[PBE] WSe2, two-dimensional structure: VBM depth below vacuum = 5.06 eV
[PBE] Zr2N2ClBr, two-dimensional structure (remark: doubtful): VBM depth below vacuum = 6.67 eV